Calculated properties

- CrB$_2$O$_4$ (space group C2/c): r²SCAN+U shifted to the HSE06 gap absorption threshold for vertical transitions at α = 1 μm⁻¹ 3.53 eV, calculated absorption onset relative to the band gap 0.24 eV, absorption threshold for vertical transitions at α = 10 μm⁻¹ 6.82 eV, direct-transition absorption coefficient α(589 nm) 0.00 per μm, limiting efficiency of a 0.5-micrometre-thick solar cell based on the direct absorption spectrum 1.1 %
- C$_{14}$H$_{19}$IN$_2$ (space group P-1): r²SCAN+rVV10 shifted to the HSE06 gap absorption threshold for vertical transitions at α = 1 μm⁻¹ 4.65 eV, calculated absorption onset relative to the band gap 0.03 eV, absorption threshold for vertical transitions at α = 10 μm⁻¹ 4.71 eV, direct-transition absorption coefficient α(589 nm) 0.00 per μm, limiting efficiency of a 0.5-micrometre-thick solar cell based on the direct absorption spectrum 0.0 %
- Sr$_2$CaPbSe$_4$ (space group P2/m): r²SCAN+rVV10 shifted to the HSE06 gap absorption threshold for vertical transitions at α = 1 μm⁻¹ 3.09 eV, calculated absorption onset relative to the band gap 0.21 eV, absorption threshold for vertical transitions at α = 10 μm⁻¹ 3.63 eV, direct-transition absorption coefficient α(589 nm) 0.00 per μm, limiting efficiency of a 0.5-micrometre-thick solar cell based on the direct absorption spectrum 3.6 %
- Na$_4$Mn$_2$O$_5$ (space group Fddd): r²SCAN+U shifted to the HSE06 gap absorption threshold for vertical transitions at α = 1 μm⁻¹ 4.13 eV, calculated absorption onset relative to the band gap 0.55 eV, absorption threshold for vertical transitions at α = 10 μm⁻¹ 4.20 eV, direct-transition absorption coefficient α(589 nm) 0.00 per μm, limiting efficiency of a 0.5-micrometre-thick solar cell based on the direct absorption spectrum 0.3 %
- RbAgCu$_2$Cl$_4$ (space group I222): r²SCAN+rVV10 shifted to the HSE06 gap absorption threshold for vertical transitions at α = 1 μm⁻¹ 4.37 eV, calculated absorption onset relative to the band gap 1.08 eV, absorption threshold for vertical transitions at α = 10 μm⁻¹ 4.89 eV, direct-transition absorption coefficient α(589 nm) 0.00 per μm, limiting efficiency of a 0.5-micrometre-thick solar cell based on the direct absorption spectrum 0.0 %
- RbNdSiSe$_4$ (space group P2$_1$/m): r²SCAN+rVV10 shifted to the HSE06 gap (remark: 4f levels left out) absorption threshold for vertical transitions at α = 1 μm⁻¹ 3.29 eV, calculated absorption onset relative to the band gap 0.55 eV, absorption threshold for vertical transitions at α = 10 μm⁻¹ 3.58 eV, direct-transition absorption coefficient α(589 nm) 0.00 per μm, limiting efficiency of a 0.5-micrometre-thick solar cell based on the direct absorption spectrum 2.6 %
- C$_{14}$H$_{24}$FeKN$_8$ (space group I4/m): r²SCAN+rVV10 shifted to the HSE06 gap absorption threshold for vertical transitions at α = 1 μm⁻¹ 4.74 eV, calculated absorption onset relative to the band gap 1.61 eV, absorption threshold for vertical transitions at α = 10 μm⁻¹ 4.79 eV, direct-transition absorption coefficient α(589 nm) 0.00 per μm, limiting efficiency of a 0.5-micrometre-thick solar cell based on the direct absorption spectrum 0.1 %
- Rb3TlZn2F8 (space group P-3m1): r²SCAN shifted to the HSE06 gap absorption threshold for vertical transitions at α = 1 μm⁻¹ 5.50 eV, calculated absorption onset relative to the band gap 0.28 eV, absorption threshold for vertical transitions at α = 10 μm⁻¹ 5.53 eV, direct-transition absorption coefficient α(589 nm) 0.00 per μm, limiting efficiency of a 0.5-micrometre-thick solar cell based on the direct absorption spectrum 0.0 %